Calculated properties

* tetragonal Li2GaF5 (space group P4/mmm): r²SCAN me* 0.65 m_0
* rhombohedral Cu2TeI6 (space group R-3): r²SCAN+rVV10 me* 0.47 m_0
* orthorhombic Li2SrGeSe2S2 (space group Fmm2): r²SCAN me* 0.42 m_0
* rhombohedral RbBa2TlI6 (space group R3): r²SCAN+D4 me* 1.30 m_0